With HSE06 + one-dimensional multiphonon theory, we obtain for P on O's site in InGaZnO4 (P2/m) (with its cations ordered, on the O site with 2 Ga + 2 Zn neighbours at a mean 2.03 Å, net spin 0 μB at charge +1 and 1 μB at charge 0, in a metastable form at charge +1) (remark: one charge is never the lowest (negative U); one vibration describes it poorly; other routes probably dominate; such values missed their lab check badly, and real capture can be far faster) an electron trapping cross-section at 300 K, direct multiphonon mechanism, trap charge +1 before capture of 9.1e-23 cm², an electron trapping cross-section at 450 K, direct multiphonon mechanism, trap charge +1 before capture of 1.5e-20 cm², an electron trapping coefficient at 300 K via direct multiphonon emission, trap charge state +1 prior to capture of 2.1e-15 cm³/s and an activation energy of the electron capture cross-section near 300 K, charge state +1 of 0.39 eV.